- magnesium cobalt selenide (Mg2CoSe3) [No. 44]: r2SCAN+U total magnetic moment per atom 0.0 μB per atom
- HfInGa2 [Cmcm]: r2SCAN formation energy -0.3 eV per atom
- Nb2HgZn2Al2Si2 [No. 63]: r2SCAN V/N 16 Å³ per atom
- alpha-magnesium sulfate: G0W0@r2SCAN computed difference between the direct and fundamental G0W0 band gaps without excitonic effects 0.10 eV
- W3Pb intermetallic [No. 12]: r2SCAN V/N 20 Å³ per atom
- YMgFe2 [Pmma]: r2SCAN V/N 19 Å³ per atom
- hafnium sulfide (Hf2S5) [No. 63]: r2SCAN+rVV10 V/N 23 Å³ per atom
- Cu2ZrGeO6 [No. 1]: r2SCAN V/N 11 Å³ per atom
- ZrNb2Fe4Ni intermetallic [No. 160]: r2SCAN crystallographic density D_x 8.13 g/cm³, E_hull (compound itself excluded from the hull) 70 meV per atom, cohesive energy E_c 5.31 eV per atom, density of states at the Fermi level 0.81 per eV per atom
- Hf2NbFe [Imm2]: r2SCAN formation energy 0.0 eV per atom
- Ti4CN3 [No. 166]: r2SCAN computed energy gap 0.0 eV
- (10-1)-oriented Al2GeO5 surface [No. 15]: r2SCAN (remark: may be polar) specific surface energy 2.4 J m⁻²
- strontium cadmium aluminum fluoride (SrCdAlF7) [No. 12]: r2SCAN formation energy -3.6 eV per atom
- barium zinc oxide (BaZn3O4) [No. 121]: r2SCAN V/N 14 Å³ per atom
- indium tungsten oxide (In2WO6) [No. 15], spin-unpolarized: r2SCAN V/N 12 Å³ per atom
- rubidium cyanate [No. 57]: HSE06 computed direct band gap 6.28 eV
- calcium cobalt carbide (CaCoC) [No. 14]: r2SCAN bulk modulus B_0 109 GPa
- (10-13)-oriented HfTa2W2B4C3 surface [No. 187]: PBEsol specific surface energy 3.4 J m⁻²
- MnPdAl intermetallic [No. 123]: r2SCAN (remark: the magnetic order is undecided) total magnetic moment per atom 1.4 μB per atom
- GaBN2 [I-42d]: r2SCAN crystallographic density D_x 5.46 g/cm³, E_hull (compound itself excluded from the hull) 234 meV per atom, cohesive energy E_c 5.43 eV per atom
- BiRuO3F2 [No. 15]: HSE06 HSE06-calculated average altermagnetic (AM) splitting of opposite-spin bands 0.219 eV
- tantalum molybdenum carbide (TaMo2C2) [No. 166]: r2SCAN crystallographic density D_x 11.03 g/cm³, E_hull (compound itself excluded from the hull) 64 meV per atom, cohesive energy E_c 7.18 eV per atom, density of states at the Fermi level 0.44 per eV per atom
- Rh2Si3Bi [No. 11]: r2SCAN crystallographic density D_x 7.65 g/cm³, E_hull (compound itself excluded from the hull) 249 meV per atom, cohesive energy E_c 4.85 eV per atom, density of states at the Fermi level 0.24 per eV per atom
- gold aluminum tungsten oxide (AuAlWO6) [No. 7]: r2SCAN total magnetic moment per atom 0.0 μB per atom